Calculated properties

With SevenNet-0 (machine-learned potential), we obtain for Mo2Ru7Co3 in Pm a volume of 14 Å³ per atom.

With vdW-DF-cx, we obtain for tetragonal MgGeS2 in P4/mmm, no. 123 (remark: without LO-TO splitting) a top optical phonon of 243 cm⁻¹.